Computed values

| Compound | System | Functional | Remark | Overall ΔE per removed atom [eV] |
|---|---|---|---|---|
| amorphous-phase Al2O3, θ(F) = 7.2 nm⁻² | reaction Al* + 3 F* + 3 SiCl4(g) → Al vacancy + AlCl3(g) + 3 SiFCl3(g) at a top Al atom (originally bonded to 2 O and 2 F), 1.11 nm² supercell | ωB97M-V//r2SCAN+rVV10 | r2SCAN+rVV10 missed its lab check on which materials etch; one patch of a glass that a learned potential made; the surface is metastable, as it has a lower form | 2.25 |
| HfF4(100) | reaction Hf* + 4 F* + Hacnac(g) → Hf vacancy + HfF3(acnac)(g) + HF(g) (acnac = 4-iminopent-2-en-2-olate) at a top Hf atom (originally bonded to 6 F), 1.52 nm² cell | ωB97M-V//r2SCAN+rVV10 | r2SCAN+rVV10 missed its lab check on which materials etch | 3.38 |
| HfF4(100) | reaction Hf* + 4 F* + 3 CF3COOH(g) → Hf vacancy + HfF(CF3COO)3(g) + 3 HF(g) at a top Hf atom (originally bonded to 6 F), 1.52 nm² cell | HSE06-D3(BJ)//r2SCAN+rVV10 | r2SCAN+rVV10 missed its lab check on which materials etch | 3.76 |
| (01-12) surface of α-AlF3 at its pentacoordinate site | reaction Al* + 3 F* + 2 HCl(g) → Al vacancy + AlFCl2(g) + 2 HF(g) at a top Al atom (originally bonded to 5 F), 1.92 nm² supercell | rev-vdW-DF2//r2SCAN+rVV10 | r2SCAN+rVV10 missed its lab check on which materials etch | 5.24 |
| fluorinated wurtzite ZnO (10-10) surface with an F coverage of 11.9 nm⁻² | reaction Zn* + 2 F* + CH3COOH(g) → Zn vacancy + ZnF(CH3COO)(g) + HF(g) at a top Zn atom (originally bonded to 4 F and 1 O), 1.34 nm² supercell | rev-vdW-DF2//r2SCAN+rVV10 | r2SCAN+rVV10 missed its lab check on which materials etch; the surface is metastable, as it has a lower form | 2.08 |
| amorphous-phase HfO2, θ(F) = 6.7 nm⁻² | reaction Hf* + 4 F* + 3 Ga(NMe2)3(g) → Hf vacancy + HfF(NMe2)3(g) + 3 GaF(NMe2)2(g) at a top Hf atom (originally bonded to 5 F and 1 O), 1.19 nm² supercell | rev-vdW-DF2//r2SCAN+rVV10 | r2SCAN+rVV10 missed its lab check on which materials etch; one patch of a glass that a learned potential made; the surface is metastable, as it has a lower form | 4.63 |
| β-ZrF4(100) with one added ZrF4 unit | reaction Zr* + 4 F* + 2 Ga(NMe2)3(g) → ZrF2(NMe2)2(g) + 2 GaF(NMe2)2(g) at the added Zr atom (originally bonded to 6 F), 1.54 nm² supercell | r2SCAN+rVV10 | this method missed its lab check on which materials etch | 2.88 |